Simulation summary

- baddeleyite-type hafnium oxide, Ba_Hf–Ti_Hf complex, charge -2, atom: Ti with 6 O at 1.76 to 2.16 Å, part of the defect: HSE06 ΔSCF on r2SCAN geometries (remark: such values missed their lab check, which had only other elements) core-level Ti 2p binding-energy shift (relative to Ti on Hf's site at charge 0) -0.84 eV
- rutile titanium dioxide [P4₂/mnm], Ir_Ti center, charge -1, atom: Ti with 6 O at 1.90 to 2.00 Å, 2.9 Å from the defect: HSE06 ΔSCF on r2SCAN geometries (remark: such values missed their lab check, which had only other elements) core-level Ti 2p binding-energy shift (relative to the perfect crystal) -0.49 eV
- HfZrO4 [Pc], Ga on Hf's site next to Ti on Hf's site, polar orthorhombic phase, Hf and Zr in alternate (001) planes, charge -1, atom: Ti with 7 O at 1.80 to 2.46 Å, part of the defect: HSE06 ΔSCF on r2SCAN geometries (remark: such values missed their lab check, which had only other elements) core-level Ti 2p binding-energy shift (relative to Ti on Hf's site at charge 0) -0.42 eV
- baddeleyite (zirconia), Hf_Zr–Ti_Zr complex, charge 0, atom: Ti with 7 O at 1.88 to 2.34 Å, part of the defect: HSE06 ΔSCF on r2SCAN geometries (remark: such values missed their lab check, which had only other elements) core-level Ti 2p binding-energy shift (relative to Ti on Zr's site at charge 0) 0.00 eV
- bixbyite indium oxide, Ti_In–Oᵢ complex, charge -1, on the In site with 6 O at 2.13 to 2.23 Å, atom: Ti with 7 O at 1.81 to 2.61 Å, part of the defect: HSE06 ΔSCF on r2SCAN geometries (remark: such values missed their lab check, which had only other elements) core-level Ti 2p binding-energy shift (relative to Ti on In's site at charge +1) -1.23 eV
- 2H-molybdenum disulfide [P6₃/mmc], Cl_S–Ti_Mo complex, 2H polytype, at the measured lattice, charge -1, atom: Ti with 5 S at 2.39 to 2.40 Å and 1 Cl at 2.47 Å, part of the defect: PBEsol ΔSCF on r2SCAN geometries (remark: such values missed their lab check, which had only other elements) core-level Ti 2p binding-energy shift (relative to Ti on Mo's site at charge -2) 0.61 eV
- sandwich of non-crystalline SiO₂ between TiN(001) slabs (oxygen content raised by 1.7 atoms per nm²), Ti atom (bonded to 1 H at 1.74 Å and 6 N at 2.13 to 2.19 Å; bonded to the added H; 2.2 Å into the electrode from the electrode's outer plane) at interstitial H (3.2 Å into the electrode from the electrode's outer plane) in a stack: r2SCAN ΔSCF (remark: atoms' shifts narrowly missed their lab check; one small model of the interface) core-level Ti 2p binding-energy shift (relative to the same atom without the defect) -0.02 eV
- TiN(001)/monoclinic HfO₂(010)/TiN(001) capacitor, Ti atom (bonded to 5 N at 1.97 to 2.12 Å and 1 F at 2.37 Å; bonded to the added F; 2.2 Å into the electrode from the electrode's outer plane) at interstitial F (2.3 Å into the electrode from the electrode's outer plane) in a stack: PBEsol ΔSCF on r2SCAN geometries (remark: atoms' shifts narrowly missed their lab check; one small model of the interface; the stack has a lower, rebuilt form; includes a wider rearrangement of the stack; atoms move off their sites) core-level Ti 2p binding-energy shift (relative to the same atom without the defect) -0.16 eV, initial-state part of the Ti 2p shift (relative to the same atom without the defect) -0.25 eV, final-state (screening) part of the Ti 2p shift (relative to the same atom without the defect) 0.09 eV
- TiN(111)/Hf₀.₅Zr₀.₅O₂/TiN(111) heterostructure with an orthorhombic Hf₀.₅Zr₀.₅O₂ layer, Ti atom (bonded to 1 O at 2.01 Å and 6 N at 2.17 to 2.24 Å; bonded to the added O; 2.5 Å into the electrode from the electrode's outer plane that the polarization points away from) at interstitial O (2.6 Å into the electrode from the electrode's outer plane that the polarization points towards) in a stack: LAK ΔSCF on r2SCAN geometries (remark: atoms' shifts narrowly missed their lab check; one small model of the interface; a lower structure may be missing; the stack's own moments are left out) core-level Ti 2p binding-energy shift (relative to the same atom without the defect) 0.31 eV